First-principles data

[DFT (r2SCAN)] tetragonal Cu4Ga3Sr2Zn (space group No. 115): wavelength (dip in reflectance) = 660 nm, reflectance (dip in reflectance) = 68 %
[DFT (r2SCAN)] monoclinic CoHf2In (space group No. 12): calculated band gap = 0.0 eV
[DFT (r2SCAN)] rhombohedral Cr3Na3S8Si (space group No. 166): mean Bader charge (Na) = 0.86 e, mean Bader charge (Cr) = 1.43 e, mean Bader charge (Si) = 2.44 e, mean Bader charge (S) = -1.16 e
[r²SCAN+rVV10] TlSeO2F (space group P21/m): mean electron effective mass = 1.00 m_e